First-principles data

At the HSE06 level, SrPbTi2SnO8 in Cm (on the lattice of SrCaTi2SnO8) (remark: without LO-TO splitting) shows a highest optical phonon frequency at Γ of 702 cm^-1.
According to HSE06, Tl2HSBr in P4mm (on the lattice of Tl2HSI) (remark: without LO-TO splitting) has a highest optical phonon frequency at Γ of 2696 cm^-1.
According to r2SCAN, As2GaIn2Sb in I-4m2, tetragonal (remark: without LO-TO splitting) has a highest optical phonon frequency at Γ of 232 cm^-1.
At the PET-OMat-S (machine-learned potential) level, TiIr2Al in I4/mmm (remark: without LO-TO splitting) shows a highest optical phonon frequency at Γ of 325 cm^-1.